First-principles data

Compound	Case	Theory	Remark	⁶⁷Zn NMR quadrupolar coupling parameter C_Q [MHz]
a-Ga-Zn-O (cation ratio Ga:Zn = 1:5)	Zn atom (bonded to 4 O at 1.96 to 2.03 Å), defect-free, quenched sample 5	LAK on r2SCAN geometries	such values missed their lab check; a learned potential made the glass	17.1